We ran PBEsol on Ta substituting for Ti in Ti2In3 (P4/m) (1 in 12) and found that its electronic DOS in a window of about ±0.4 eV centered on the Fermi energy is 0.637 states/eV per atom. When Pd9Cu2Zn (P4/mmm) is calculated with PBEsol, the electronic DOS in a window of about ±0.4 eV centered on the Fermi energy is 0.905 states/eV per atom. When Cl on the O site (Cl(O)) (site 11 of 12) in monoclinic Fe9Al15O32 (C2/m) (substituted fraction x = 1/32) is calculated with r2SCAN (remark: not the ground state), the electronic DOS in a window of about ±0.4 eV centered on the Fermi energy is 0.165 states/eV per atom, the spin polarisation near the Fermi level is -100 %, the total spin moment m_s of the cell is 36 Bohr magnetons and the maximum site-projected spin moment is 3.615 Bohr magnetons. We ran BEEF-vdW on neutral vanadium on the Co site (4-fold site) in rhombohedral Co4NiVS8 (R3m) (28-atom supercell) and found that its electronic DOS in a window of about ±0.4 eV centered on the Fermi energy is 0.413 states/eV per atom, its spin polarisation near the Fermi level is 9.31 %, its total spin moment m_s of the cell is 3.687 Bohr magnetons and its maximum site-projected spin moment is 1.660 Bohr magnetons. We ran PBEsol on La6AsP2Se3 (C2/m) and found that its electronic DOS in a window of about ±0.4 eV centered on the Fermi energy is 0.392 states/eV per atom. We ran PBEsol on a neutral interstitial H atom (H(i)) in orthorhombic CaAu2 (Imma) (24-atom supercell) and found that its electronic DOS in a window of about ±0.4 eV centered on the Fermi energy is 0.333 states/eV per atom. When Br substituting for C in tetragonal YC2 (I4/mmm) (1 in 16) is calculated with HISS, the electronic DOS in a window of about ±0.4 eV centered on the Fermi energy is 0.196 states/eV per atom. We ran HSE12s on orthorhombic Rh2Pt (Pnma) and found that its electronic DOS in a window of about ±0.4 eV centered on the Fermi energy is 1.076 states/eV per atom. When Cd on the Al site (Cd(Al)) in MoSi2-type Au2Al (I4/mmm) (substituted fraction x = 1/16) is calculated with r2SCAN, the electronic DOS in a window of about ±0.4 eV centered on the Fermi energy is 0.246 states/eV per atom. When Ru2CoCu2Al5 (P4mm) is calculated with WC, the electronic DOS in a window of about ±0.4 eV centered on the Fermi energy is 0.433 states/eV per atom, the spin polarisation near the Fermi level is 0.27 % and the maximum site-projected spin moment is 0.263 Bohr magnetons. When purple gold (AuAl2) is calculated with HSE06, the electronic DOS in a window of about ±0.4 eV centered on the Fermi energy is 0.265 states/eV per atom. We ran r2SCAN on Mg on the Ti site (Mg(Ti)) (13-fold site) in tetragonal Ti3FeIr2 (P4/mmm) (16.7% Mg-doped) and found that its electronic DOS in a window of about ±0.4 eV centered on the Fermi energy is 0.608 states/eV per atom. We ran PBEsol on the neutral Ge vacancy (V(Ge)) (site 2 of 2) in trigonal Si3CGe2 (P3m1) (24-atom supercell) and found that its electronic DOS in a window of about ±0.4 eV centered on the Fermi energy is 0.257 states/eV per atom. We ran r2SCAN on Sc substituting for Nb in Nb3In (Pm-3n) (1 in 24) and found that its electronic DOS in a window of about ±0.4 eV centered on the Fermi energy is 1.099 states/eV per atom. When La3Rh2Pt7 (C2/m) is calculated with r2SCAN, the electronic DOS in a window of about ±0.4 eV centered on the Fermi energy is 0.695 states/eV per atom. We ran r2SCAN on a neutral interstitial H atom (H(i)) in tetragonal MgSc2InN (P4/mmm) (30-atom supercell) and found that its electronic DOS in a window of about ±0.4 eV centered on the Fermi energy is 0.224 states/eV per atom.